We ran r2SCAN+rVV10 on trigonal Mg5O12Te3 (space group P3, No. 143) and found that its bulk modulus is 54 GPa.